In6GaP3Sb4 (Cm, #8)
functional: HSE
calculated band gap: 0.32 eV

In4TeS3 (Pm, #6), neutral V_Te defect, supercell size: 32 atoms, reference: pure elements
functional: PET-MAD-S 1.6 (machine-learned potential)
formation energy: 1.66 eV

MgHfNi (P-62m, #189)
functional: HSE
density of states within about 0.4 eV of the Fermi level: 0.626 states/eV per atom

CoPtNi2(1 1 0) (P4mm, #99), film thickness 7.4 Å
functional: HSEsol
calculated band gap: 0.00 eV

titanite-type CaGe2O5 (C2/c, #15), Nb_Ge defect (6-fold site), 1 of 8 replaced
functional: HSE
substitution energy: -2.68 eV

Sr2P(11-20) (R-3m, #166), film thickness 6.7 Å
functional: r2SCAN+rVV10
calculated band gap: 0.00 eV

DyCuAs2(1 0 0) (P4/nmm, #129), film thickness 3.9 Å
functional: GGA-PBEsol
remark: doubtful
density of states within about 0.2 eV of the Fermi level: 2.192 states/eV per atom

Ru2AgCu3(1 1 0) (Amm2, #38), film thickness 4.4 Å
functional: GGA-PBEsol
density of states within about 0.2 eV of the Fermi level: 0.780 states/eV per atom

Mg2GeO4 (Fd-3m, #227), C_O defect, 1 of 32 replaced
functional: r2SCAN+rVV10
calculated widest gap near the Fermi level: 2.799 eV
calculated gap between filled and empty levels: 2.799 eV
measured: Mg2GeO4 (spinel, Fd-3m): optical gap 5.1 eV (film, spectroscopic ellipsometry)

Al2PSb (R3m, #160), neutral Al_Sb defect (site 1 of 2), 72-site supercell
functional: HSE
largest spin moment on one atom: 0.147 μB

AuCu7Sn8 (P2/m, #10), neutral H_i defect, supercell size: 32 atoms, reference: pure elements
functional: r2SCAN+SOC
remark: doubtful: it includes the strain energy of another functional's geometry
formation energy: 0.86 eV

Ta2W3S9Se (R3m), neutral S vacancy (site 5 of 9), 45-atom cell, from the pure elements
functional: r²SCAN
remark: doubtful: it includes the strain energy of another functional's geometry
formation energy: 2.79 eV